Cd$_{2}$GeBr$_{6}$ in #162 by r2SCAN+rVV10 -> energy per unit area required to peel a layer from the bulk 12.3 meV Å⁻², layer exfoliation energy (ΔE$_{exf}$) 57 meV atom⁻¹, monolayer E$_{vac}$ − E$_{VBM}$ 6.81 eV, electron affinity (EA) of a single layer 3.33 eV
Sn5Te7 in P-3m1 by r2SCAN+rVV10 -> Sn–Te nearest-neighbor distance 2.96 Å
monoclinic HfO$_{2}$ in #14, oxygen vacancy complexed with a lutetium-on-hafnium substitution by PBE0 -> transition level ε(+1/0) measured from the VBM 4.28 eV, transition level ε(0/-1) measured from the VBM 4.90 eV, transition level ε(-1/-2) measured from the VBM 5.99 eV
MgO in Fm-3m, B on Mg's site next to Sc on Mg's site by DFT-r2SCAN (remark: B_Mg–Sc_Mg(-2) has rearranged away from the named sites) -> transition level ε(-1/-2) measured from the VBM 5.60 eV